Relaxed structures from a DFT study of these cases:
- an O vacancy with 2 La in place of 2 Hf beside it near the interface of amorphous HfO2 on monolayer MoS2
- an O vacancy near the interface of amorphous HfO2 on monolayer MoS2

They can include metastable forms and reference structures, such as a clean host or a free molecule. Learned potentials proposed many of the starting structures, and made any amorphous part.

A periodic cell (H8Hf44La2Mo16O95S32, charge +2), relaxed in HSE06+D3(BJ):
197
Lattice="12.6898 0 0 0 10.9897 0 0 0 19.6023" pbc="T T T"
S 7.598 1.411 1.522
S 9.222 4.145 1.539
S 7.611 6.903 1.529
S 10.811 6.894 1.52
S 9.216 9.655 1.541
S 12.41 9.668 1.529
S 1.282 1.413 1.577
S 4.437 1.418 1.566
S 10.818 1.413 1.554
S 12.402 4.145 1.554
S 2.857 4.156 1.594
S 6.017 4.152 1.552
S 1.295 6.901 1.553
S 4.429 6.914 1.582
S 2.879 9.662 1.552
S 6.027 9.661 1.563
Mo 9.193 0.496 3.047
Mo 2.863 0.493 3.103
Mo 6.033 0.498 3.095
Mo 12.39 0.483 3.103
Mo 1.277 3.24 3.124
Mo 4.45 3.244 3.113
Mo 7.621 3.243 3.064
Mo 10.801 3.248 3.09
Mo 2.864 5.99 3.119
Mo 6.039 5.989 3.085
Mo 9.207 5.99 3.054
Mo 12.39 5.986 3.075
Mo 1.289 8.735 3.079
Mo 4.456 8.743 3.104
Mo 7.62 8.731 3.069
Mo 10.822 8.732 3.051
S 4.445 1.407 4.639
S 7.627 1.421 4.602
S 10.748 1.392 4.584
S 6.056 4.161 4.623
S 9.202 4.17 4.605
S 12.371 4.175 4.632
S 1.271 6.91 4.631
S 4.468 6.908 4.638
S 7.636 6.908 4.601
S 10.784 6.9 4.584
S 2.866 9.643 4.63
S 9.224 9.637 4.569
S 12.398 9.632 4.596
S 6.056 9.652 4.635
S 1.279 1.399 4.66
S 2.869 4.159 4.667
H 11.285 8.102 6.748
H 8.69 10.052 6.769
O 11.678 2.449 7.099
H 8.838 3.545 7.062
O 12.093 7.933 7.236
O 11.454 10.587 7.21
H 6.137 5.588 7.265
Hf 10.328 1.154 7.36
O 6.782 6.287 7.43
O 8.576 10.788 7.383
O 3.442 6.613 7.651
O 1.905 9.742 7.726
O 5.495 1.269 7.758
O 8.726 2.942 7.812
O 5.114 3.984 7.88
O 4.466 9.791 7.914
La 3.103 0.761 8.012
O 1.331 4.925 7.98
Hf 12.593 6.269 8.306
Hf 3.404 4.803 8.437
O 11.168 4.874 8.405
Hf 0.051 9.711 8.447
Hf 6.242 10.475 8.44
Hf 6.582 2.792 8.586
Hf 3.255 8.288 8.586
O 7.545 8.9 8.64
La 0.203 3.029 8.801
O 1.216 7.686 9.02
O 0.711 0.767 9.121
Hf 7.123 6.911 9.231
O 10.322 0.849 9.346
O 7.49 0.914 9.347
O 2.813 2.976 9.425
O 9.169 6.47 9.376
O 7.445 4.587 9.546
O 5.185 7.605 9.485
O 10.693 8.923 9.502
Hf 9.09 10.06 9.5
Hf 9.587 4.488 9.646
O 3.067 0.154 10.207
O 12.181 6.451 10.294
O 3.721 5.253 10.367
O 5.732 10.496 10.404
O 5.865 2.649 10.475
O 0.396 9.658 10.475
O 11.353 3.286 10.616
O 3.064 8.245 10.692
O 8.71 2.94 10.92
Hf 10.19 7.407 10.932
O 8.5 8.588 10.939
Hf 1.178 0.416 11.126
O 1.34 4.477 11.144
Hf 0.871 7.858 11.121
O 6.517 6.207 11.228
O 8.823 0.052 11.327
Hf 10.273 1.647 11.281
Hf 4.603 6.889 11.292
Hf 6.855 0.99 11.351
Hf 3.308 3.466 11.433
O 10.19 5.381 11.419
Hf 6.947 4.177 11.6
Hf 4.074 10.194 11.653
Hf 12.074 4.847 11.946
O 1.377 5.715 11.864
O 12.037 0.803 12.101
O 1.958 2.072 12.143
O 11.691 8.098 12.113
O 5.039 4.12 12.435
O 5.188 8.599 12.396
O 2.189 10.225 12.457
O 4.838 0.796 12.585
Hf 8.325 9.329 12.812
O 7.035 2.383 12.95
O 9.317 7.416 13.049
O 1.546 7.829 13.001
O 8.237 4.699 13.104
O 7.072 10.8 13.107
O 3.824 6.503 13.249
O 9.877 1.763 13.26
O 12.342 3.542 13.402
O 2.761 4.07 13.5
O 10.054 9.853 13.473
O 12.161 6.094 13.694
Hf 11.258 0.405 14.078
Hf 1.387 2.575 14.133
Hf 1.863 6.085 14.06
Hf 11.078 7.968 14.077
Hf 8.588 3.025 14.293
O 6.057 6.004 14.293
Hf 5.115 7.839 14.291
Hf 1.651 9.438 14.33
Hf 5.939 0.926 14.361
O 7.237 8.344 14.403
Hf 4.655 4.538 14.46
Hf 8.1 6.305 14.452
O 12.317 9.618 14.455
O 1.777 0.517 14.64
O 3.574 9.067 14.825
O 4.783 2.494 15.04
O 10.047 6.185 15.193
O 12.516 1.74 15.327
O 0.967 4.543 15.321
Hf 11.592 4.774 15.299
O 1.326 7.522 15.372
O 7.517 1.773 15.474
O 10.231 3.255 15.497
O 7.87 4.535 15.545
O 5.709 10.319 15.541
O 3.36 5.723 15.552
O 10.252 0.535 15.754
O 10.051 8.7 15.852
O 2.323 2.591 16.057
O 5.256 7.836 16.34
O 12.03 6.472 16.536
O 7.881 6.972 16.512
O 5.315 4.477 16.585
Hf 7.067 8.923 16.581
O 1.677 9.648 16.62
Hf 1.336 0.691 16.687
Hf 3.895 9.484 16.83
Hf 11.289 2.047 17.033
Hf 4.282 2.437 17.049
O 8.12 10.53 17.066
O 11.898 4.025 17.21
Hf 10.219 7.131 17.154
O 3.377 0.519 17.259
Hf 1.292 3.95 17.294
Hf 7.24 5.066 17.348
Hf 0.867 7.705 17.279
Hf 10.312 10.193 17.308
O 12.12 0.112 17.385
Hf 7.786 1.546 17.459
Hf 3.813 5.943 17.491
O 3.078 7.886 17.798
O 5.845 1.526 17.862
O 1.676 5.884 17.892
O 11.679 8.47 17.934
O 0.636 2.169 17.986
O 9.779 1.239 18.149
O 7.841 3.414 18.131
O 3.294 3.937 18.055
O 5.654 9.557 18.084
O 9.203 5.65 18.227
O 9.045 8.569 18.254
H 5.796 10.472 18.37
O 5.688 6.056 18.519
H 9.58 4.88 18.658
H 5.854 6.764 19.145
H 8.963 8.523 19.209

A periodic cell (H8Hf44La2Mo16O95S32), relaxed in HSE06+D3(BJ):
197
Lattice="12.6898 0 0 0 10.9897 0 0 0 19.6023" pbc="T T T"
S 4.309 1.488 1.535
S 7.508 1.475 1.491
S 5.914 4.221 1.521
S 9.121 4.223 1.533
S 7.518 6.973 1.509
S 10.72 6.968 1.535
S 5.911 9.717 1.531
S 9.124 9.736 1.534
S 1.161 1.486 1.594
S 10.72 1.493 1.566
S 2.737 4.234 1.583
S 12.295 4.229 1.573
S 1.177 6.983 1.574
S 4.317 6.979 1.557
S 2.75 9.732 1.558
S 12.301 9.752 1.557
Mo 5.918 0.561 3.043
Mo 9.093 0.576 3.047
Mo 7.511 3.308 3.04
Mo 7.512 8.805 3.041
Mo 2.755 0.567 3.105
Mo 12.273 0.566 3.135
Mo 1.174 3.315 3.133
Mo 4.345 3.315 3.082
Mo 10.687 3.326 3.095
Mo 2.762 6.065 3.116
Mo 5.934 6.061 3.056
Mo 9.104 6.067 3.053
Mo 12.282 6.063 3.105
Mo 1.176 8.815 3.107
Mo 4.345 8.809 3.086
Mo 10.715 8.804 3.064
S 7.488 1.466 4.548
S 4.358 1.482 4.614
S 10.633 1.497 4.626
S 5.949 4.231 4.591
S 9.076 4.246 4.596
S 4.376 6.979 4.62
S 7.52 6.989 4.581
S 10.671 6.98 4.61
S 2.773 9.719 4.638
S 5.947 9.729 4.603
S 9.106 9.707 4.55
S 12.273 9.71 4.634
S 1.18 1.479 4.675
S 2.786 4.23 4.653
S 12.262 4.235 4.65
S 1.178 6.982 4.65
H 8.321 3.261 6.81
H 8.745 9.821 6.759
O 7.984 2.415 7.126
O 11.646 0.356 7.207
H 6.136 5.452 7.183
O 6.79 6.152 7.313
H 11.154 7.988 7.434
O 12.118 8.028 7.393
O 8.587 10.543 7.375
Hf 9.89 1.18 7.538
O 3.51 6.564 7.481
O 5.076 3.921 7.718
O 1.327 4.795 7.675
O 5.348 1.107 7.825
O 1.703 9.651 7.9
O 4.379 9.666 7.9
La 3.006 0.677 8.138
O 10.253 2.97 8.105
Hf 3.349 4.731 8.266
Hf 0.128 6.299 8.32
Hf 6.42 2.688 8.502
La 12.665 2.981 8.528
O 11.357 5.048 8.487
Hf 12.562 9.988 8.514
Hf 6.148 10.33 8.478
O 7.469 8.761 8.639
Hf 3.373 8.087 8.667
Hf 7.178 6.753 9.129
O 1.585 7.261 9.238
O 7.498 0.727 9.301
O 0.674 0.845 9.255
O 2.844 2.959 9.286
O 9.2 6.399 9.333
O 10.272 0.587 9.406
O 7.546 4.38 9.369
O 10.677 8.918 9.392
O 5.212 7.438 9.485
Hf 9.686 4.366 9.586
Hf 8.975 9.913 9.565
O 3.608 5.333 10.169
O 3.061 0.071 10.277
O 12.229 6.555 10.317
O 0.819 3.972 10.421
O 0.485 9.576 10.427
O 5.711 10.39 10.423
O 5.947 2.548 10.471
O 11.233 3.147 10.576
O 3.211 8.191 10.839
Hf 10.276 7.312 10.913
O 8.687 2.817 10.95
O 8.547 8.476 10.965
O 6.684 6.104 11.075
Hf 1.187 0.391 11.212
Hf 0.989 7.784 11.184
Hf 10.238 1.548 11.283
Hf 2.6 3.85 11.257
Hf 6.823 0.913 11.376
O 10.288 5.321 11.372
Hf 4.735 6.643 11.354
O 8.754 10.936 11.362
Hf 6.97 4.082 11.518
Hf 4.066 10.013 11.679
Hf 12.21 4.737 11.777
O 1.497 5.609 11.989
O 12.016 0.703 12.129
O 11.7 8.131 12.123
O 1.881 2.093 12.161
O 5.064 4.475 12.272
O 5.357 8.464 12.387
O 2.209 10.219 12.525
O 4.916 0.585 12.636
Hf 8.34 9.273 12.829
O 6.952 2.383 12.963
O 8.237 4.659 13.079
O 9.353 7.358 13.062
O 1.543 7.887 13.082
O 7.187 10.81 13.215
O 9.862 1.697 13.266
O 3.826 6.535 13.289
O 12.396 3.532 13.37
O 2.791 4.03 13.513
O 10.059 9.811 13.503
O 12.214 6.09 13.686
Hf 1.844 6.065 14.016
Hf 11.258 0.36 14.094
Hf 11.129 7.928 14.054
Hf 1.42 2.56 14.151
Hf 8.59 2.992 14.258
Hf 4.664 4.52 14.331
O 6.089 6.001 14.301
Hf 5.144 7.819 14.301
Hf 5.94 0.88 14.377
Hf 8.133 6.259 14.438
O 7.287 8.319 14.446
Hf 1.673 9.431 14.398
O 12.331 9.603 14.51
O 1.819 0.514 14.688
O 3.624 9.08 14.835
O 4.802 2.502 15.006
Hf 11.624 4.746 15.23
O 10.077 6.152 15.2
O 12.533 1.716 15.333
O 0.991 4.513 15.323
O 10.254 3.228 15.449
O 1.388 7.511 15.41
O 7.54 1.755 15.477
O 7.911 4.502 15.542
O 3.404 5.652 15.539
O 5.746 10.287 15.597
O 10.261 0.511 15.785
O 10.064 8.681 15.882
O 2.352 2.577 16.094
O 5.294 7.806 16.362
O 12.07 6.452 16.521
O 7.913 6.932 16.528
O 5.366 4.438 16.613
Hf 7.115 8.886 16.579
Hf 1.376 0.69 16.72
O 1.717 9.644 16.666
Hf 3.943 9.476 16.844
Hf 11.305 2.033 17.018
Hf 4.325 2.47 17.025
Hf 10.261 7.093 17.141
O 8.147 10.498 17.134
O 11.907 4.009 17.181
O 3.422 0.511 17.274
Hf 1.306 3.949 17.289
Hf 7.263 5.038 17.334
Hf 0.905 7.68 17.286
Hf 10.345 10.161 17.327
O 12.146 0.101 17.413
Hf 7.816 1.529 17.446
Hf 3.856 5.922 17.454
O 3.125 7.866 17.808
O 5.874 1.531 17.855
O 1.707 5.867 17.913
O 0.652 2.174 18.008
O 11.718 8.439 17.953
O 7.879 3.396 18.143
O 3.324 3.934 18.067
O 5.699 9.506 18.117
O 9.807 1.244 18.165
O 9.246 5.627 18.245
O 9.097 8.521 18.286
H 5.861 10.419 18.394
O 5.72 6.062 18.529
H 9.627 4.819 18.594
H 5.887 6.882 18.999
H 9.014 8.406 19.232

A periodic cell (H8Hf44La2Mo16O95S32), relaxed in HSE06+D3(BJ):
197
Lattice="12.6898 0 0 0 10.9897 0 0 0 19.6023" pbc="T T T"
S 11.396 1.431 1.443
S 0.315 9.662 1.444
S 1.918 1.447 1.49
S 8.189 1.444 1.521
S 0.32 4.176 1.472
S 9.79 4.166 1.479
S 1.903 6.929 1.505
S 8.174 6.933 1.522
S 11.395 6.913 1.452
S 3.489 9.687 1.524
S 9.802 9.689 1.486
S 5.06 1.456 1.554
S 3.489 4.206 1.559
S 6.615 4.203 1.554
S 5.039 6.968 1.606
S 6.617 9.701 1.556
Mo 0.299 0.51 2.976
Mo 9.822 0.527 3.007
Mo 1.884 3.272 3.046
Mo 11.402 3.259 2.993
Mo 0.293 6.01 3.005
Mo 9.802 6.011 2.998
Mo 1.876 8.765 3.028
Mo 8.221 8.766 3.048
Mo 11.408 8.755 2.984
Mo 3.467 0.525 3.061
Mo 6.638 0.531 3.097
Mo 5.051 3.281 3.101
Mo 8.225 3.278 3.052
Mo 3.453 6.03 3.097
Mo 6.63 6.026 3.102
Mo 5.045 8.784 3.107
S 11.429 1.425 4.495
S 9.837 4.194 4.549
S 11.385 6.916 4.509
S 0.28 9.684 4.527
S 9.839 9.669 4.532
S 1.848 1.426 4.566
S 5.036 1.441 4.618
S 8.272 1.449 4.594
S 0.273 4.181 4.553
S 3.44 4.193 4.624
S 6.655 4.186 4.626
S 1.83 6.946 4.583
S 5.039 6.944 4.647
S 8.257 6.935 4.591
S 3.428 9.685 4.602
S 6.652 9.681 4.625
H 11.179 8.338 6.707
H 8.408 9.804 6.77
O 10.93 2.531 6.994
O 11.254 10.642 7.119
H 8.679 3.44 7.165
O 11.971 8.074 7.176
H 6.127 5.492 7.26
O 6.788 6.178 7.427
O 3.154 6.648 7.407
O 8.297 10.546 7.371
Hf 9.922 1.014 7.466
O 1.774 9.795 7.561
O 2.344 3.063 7.741
O 5.373 1.219 7.763
La 2.961 0.834 7.87
O 8.411 2.852 7.881
O 4.337 9.703 7.905
O 5.013 4.058 7.951
Hf 3.155 4.824 8.215
O 0.985 5.294 8.187
La 12.67 3.148 8.303
Hf 3.021 8.281 8.447
Hf 12.648 9.881 8.364
O 10.899 5.015 8.508
Hf 12.231 6.51 8.508
Hf 6.099 10.412 8.471
Hf 6.367 2.777 8.622
O 7.312 8.754 8.804
O 0.576 0.911 8.884
O 0.915 7.984 9.08
Hf 6.886 6.75 9.293
O 10.14 0.579 9.389
O 7.369 0.772 9.378
O 4.887 7.378 9.362
O 10.524 8.628 9.528
Hf 8.933 9.794 9.603
O 7.227 4.521 9.655
O 8.903 6.37 9.653
Hf 9.389 4.387 9.774
O 2.867 0.465 10.214
O 3.345 5.105 10.227
O 11.045 3.104 10.391
O 0.123 10.013 10.409
O 5.496 10.471 10.409
O 5.728 2.531 10.501
O 0.917 3.206 10.641
O 12.165 6.495 10.556
O 2.871 8.354 10.575
Hf 0.966 0.84 10.989
O 8.472 2.794 10.98
Hf 10.093 7.221 11.133
O 8.392 8.461 11.085
Hf 4.254 6.848 11.203
Hf 0.639 8.253 11.172
Hf 10.061 1.538 11.257
O 6.147 6.14 11.254
Hf 6.697 0.903 11.366
O 8.655 10.899 11.369
O 10.217 5.19 11.485
Hf 6.601 4.098 11.649
Hf 3.762 10.233 11.575
Hf 12.179 4.489 11.684
Hf 2.674 3.803 11.758
O 1.348 5.283 12.083
O 11.864 0.897 12.157
O 11.507 8.284 12.202
O 4.843 8.55 12.342
O 1.814 10.236 12.331
O 1.976 1.992 12.48
O 4.707 4.071 12.463
O 4.649 0.615 12.673
Hf 8.2 9.3 12.891
O 6.768 2.348 12.991
O 1.429 7.834 12.952
O 8 4.671 13.069
O 9.233 7.348 13.145
O 3.611 6.412 13.212
O 6.944 10.775 13.167
O 9.64 1.685 13.255
O 12.217 3.506 13.412
O 9.892 9.837 13.595
O 12.057 6.119 13.738
O 2.58 4.026 13.816
Hf 1.598 6.06 14.041
Hf 11.062 0.41 14.104
Hf 4.869 7.768 14.222
Hf 11.006 7.939 14.17
Hf 1.233 2.487 14.295
Hf 8.391 2.982 14.259
O 5.865 5.963 14.305
Hf 1.486 9.456 14.286
Hf 5.724 0.882 14.373
O 7.029 8.288 14.377
Hf 4.473 4.5 14.526
Hf 7.917 6.256 14.453
O 12.17 9.65 14.534
O 1.665 0.462 14.776
O 3.388 9.057 14.829
O 4.578 2.436 15.12
Hf 11.419 4.736 15.229
O 9.842 6.096 15.247
O 1.115 7.573 15.34
O 12.338 1.66 15.401
O 10.057 3.196 15.441
O 0.768 4.515 15.424
O 7.348 1.735 15.475
O 7.667 4.485 15.534
O 3.204 5.78 15.572
O 5.528 10.319 15.617
O 10.072 0.5 15.814
O 9.875 8.651 15.9
O 2.104 2.528 16.212
O 5.067 7.827 16.294
O 11.85 6.481 16.48
O 7.685 6.93 16.515
O 5.12 4.423 16.632
Hf 6.855 8.876 16.551
O 1.514 9.608 16.72
Hf 1.139 0.627 16.803
Hf 3.715 9.445 16.843
Hf 11.078 2.015 17.066
Hf 4.084 2.393 17.114
O 7.931 10.461 17.116
O 11.647 4.012 17.216
Hf 10.044 7.067 17.165
Hf 7.058 5.019 17.339
Hf 0.683 7.689 17.264
O 3.197 0.474 17.366
Hf 7.604 1.49 17.444
Hf 1.042 3.933 17.376
Hf 10.124 10.14 17.361
O 11.92 0.065 17.475
Hf 3.611 5.903 17.502
O 2.924 7.838 17.824
O 5.678 1.511 17.906
O 1.456 5.873 17.924
O 11.515 8.412 17.967
O 0.375 2.146 18.07
O 7.691 3.368 18.108
O 3.083 3.924 18.102
O 5.479 9.435 18.13
O 9.581 1.202 18.192
O 9.001 5.616 18.263
O 8.897 8.505 18.311
O 5.516 6.046 18.493
H 5.652 10.323 18.466
H 9.386 4.818 18.634
H 5.669 6.835 19.019
H 8.798 8.332 19.248

A periodic cell (H8Hf44La2Mo16O95S32, charge +1, net moment 1 μB), relaxed in HSE06+D3(BJ):
197
Lattice="12.6898 0 0 0 10.9897 0 0 0 19.6023" pbc="T T T"
S 11.27 1.647 1.545
S 0.183 4.378 1.54
S 1.765 7.136 1.544
S 11.265 7.12 1.508
S 0.184 9.892 1.508
S 9.678 9.914 1.542
S 8.081 1.645 1.578
S 1.771 1.652 1.554
S 4.929 1.66 1.582
S 3.348 4.407 1.594
S 6.501 4.392 1.589
S 9.67 4.364 1.551
S 8.053 7.135 1.559
S 4.91 7.163 1.612
S 3.355 9.896 1.555
S 6.497 9.91 1.582
Mo 11.283 8.965 3.038
Mo 0.177 0.719 3.071
Mo 3.342 0.733 3.099
Mo 6.506 0.736 3.131
Mo 9.688 0.739 3.097
Mo 1.757 3.479 3.106
Mo 4.921 3.484 3.128
Mo 8.094 3.477 3.111
Mo 11.274 3.482 3.083
Mo 0.169 6.22 3.062
Mo 3.328 6.237 3.125
Mo 6.498 6.228 3.126
Mo 9.666 6.218 3.052
Mo 1.75 8.972 3.07
Mo 4.921 8.983 3.124
Mo 8.091 8.973 3.085
S 1.747 1.633 4.63
S 11.293 1.67 4.594
S 0.163 4.407 4.621
S 9.69 4.416 4.619
S 8.11 7.143 4.628
S 11.249 7.125 4.552
S 1.721 7.155 4.626
S 0.166 9.867 4.588
S 3.316 9.888 4.632
S 9.708 9.855 4.579
S 8.107 1.648 4.655
S 4.909 1.652 4.653
S 3.327 4.405 4.663
S 6.513 4.394 4.658
S 4.915 7.15 4.669
S 6.513 9.882 4.654
O 10.977 2.326 6.591
H 11.199 8.186 6.737
H 8.484 9.684 6.748
O 11.297 10.562 7.142
H 8.808 3.352 7.191
O 11.995 7.962 7.218
H 6.165 5.375 7.281
O 8.379 10.435 7.34
O 6.822 6.067 7.439
O 3.195 6.516 7.433
Hf 9.916 0.844 7.472
O 1.808 9.673 7.597
O 5.436 1.101 7.763
O 2.365 2.931 7.776
La 3.015 0.706 7.874
O 8.606 2.768 7.934
O 4.372 9.587 7.905
O 5.064 3.91 7.966
Hf 3.214 4.693 8.226
O 1.023 5.137 8.199
La 0.047 3.007 8.307
O 10.959 4.817 8.448
Hf 0 9.744 8.4
Hf 12.269 6.358 8.504
Hf 3.067 8.155 8.467
Hf 6.126 10.291 8.484
Hf 6.445 2.651 8.642
O 7.376 8.655 8.779
O 0.592 0.792 8.901
O 0.958 7.829 9.078
Hf 6.95 6.647 9.3
O 10.176 0.492 9.372
O 7.428 0.663 9.363
O 4.953 7.288 9.372
O 7.286 4.412 9.649
O 8.987 6.26 9.623
O 10.572 8.55 9.556
Hf 8.968 9.678 9.63
Hf 9.438 4.268 9.77
O 2.917 0.346 10.209
O 3.403 5.003 10.227
O 11.095 2.978 10.369
O 0.21 9.869 10.43
O 5.556 10.363 10.412
O 5.784 2.422 10.498
O 12.182 6.36 10.537
O 0.966 3.11 10.615
O 2.916 8.234 10.585
Hf 1.024 0.717 11.012
O 8.519 2.685 10.978
O 8.414 8.338 11.088
Hf 4.318 6.745 11.214
Hf 10.129 7.102 11.151
Hf 0.679 8.089 11.176
Hf 10.11 1.43 11.275
O 6.214 6.034 11.25
Hf 6.748 0.799 11.382
O 8.708 10.791 11.373
O 10.261 5.066 11.487
Hf 3.815 10.127 11.589
Hf 6.654 3.995 11.662
Hf 12.228 4.367 11.683
Hf 2.725 3.711 11.763
O 1.387 5.191 12.075
O 11.91 0.781 12.152
O 11.553 8.154 12.201
O 4.901 8.448 12.345
O 1.896 10.167 12.357
O 2.017 1.905 12.476
O 4.758 3.976 12.464
O 4.725 0.523 12.657
Hf 8.243 9.19 12.903
O 6.822 2.249 12.994
O 1.477 7.744 12.957
O 8.045 4.572 13.085
O 3.657 6.316 13.212
O 9.278 7.242 13.152
O 7.007 10.68 13.18
O 9.692 1.593 13.26
O 12.268 3.4 13.409
O 9.939 9.731 13.598
O 2.628 3.933 13.817
O 12.107 6.021 13.751
Hf 1.643 5.964 14.049
Hf 11.107 0.308 14.121
Hf 4.913 7.667 14.233
Hf 11.053 7.838 14.185
Hf 1.283 2.392 14.305
Hf 8.442 2.891 14.28
O 5.912 5.865 14.312
Hf 1.537 9.366 14.298
Hf 5.776 0.793 14.382
O 7.075 8.191 14.384
Hf 4.52 4.405 14.541
Hf 7.963 6.16 14.476
O 12.218 9.552 14.53
O 1.713 0.373 14.784
O 3.442 8.969 14.831
O 4.632 2.344 15.132
Hf 11.467 4.647 15.244
O 9.893 6.012 15.262
O 1.17 7.478 15.344
O 12.384 1.567 15.408
O 10.107 3.106 15.449
O 0.816 4.417 15.426
O 7.395 1.642 15.488
O 7.717 4.396 15.558
O 3.252 5.685 15.58
O 5.578 10.232 15.624
O 10.116 0.407 15.824
O 9.935 8.562 15.919
O 2.156 2.436 16.219
O 5.114 7.735 16.299
O 11.905 6.386 16.49
O 7.731 6.852 16.535
O 5.167 4.34 16.649
Hf 6.897 8.794 16.555
O 1.564 9.517 16.717
Hf 1.19 0.537 16.812
Hf 3.762 9.351 16.851
Hf 11.128 1.926 17.077
Hf 4.135 2.294 17.131
O 7.979 10.367 17.143
O 11.698 3.921 17.226
Hf 10.106 6.982 17.187
Hf 0.743 7.593 17.273
O 3.245 0.381 17.379
Hf 1.096 3.839 17.382
Hf 7.099 4.94 17.364
Hf 10.176 10.052 17.38
Hf 7.652 1.403 17.461
Hf 3.661 5.806 17.518
O 11.969 10.968 17.486
O 2.971 7.746 17.831
O 5.727 1.413 17.927
O 1.514 5.774 17.942
O 11.593 8.32 17.978
O 0.426 2.057 18.08
O 7.725 3.286 18.13
O 3.135 3.822 18.119
O 5.525 9.334 18.14
O 9.628 1.121 18.206
O 9.042 5.542 18.283
O 8.999 8.428 18.354
O 5.551 5.973 18.531
H 5.703 10.218 18.486
H 9.423 4.741 18.65
H 5.7 6.792 19.012
H 8.877 8.238 19.285
